formula, space group, system, method, remark, sum of the unrelaxed surface energies of the two cleavage faces (γ1 + γ2) [J/m²], rigid-block cohesive strength estimated at the separation of maximum traction in r2SCAN [GPa]
ruthenium dioxide, "P42/mnm, no. 136", "cleavage fracture on (101) planes, tetragonal rutile structure, split between adjacent oxygen planes spaced 0.99 Å apart", r²SCAN+rVV10 on r²SCAN geometries, "not checked against measurements; alternating moments, which are left out, would lower it", 4.40, 40.2